Simulation summary

Within MS1, the (100) surface of Pt2Cu (Cmcm) (7.5 Å film) is found to have a work function of 5.23 eV.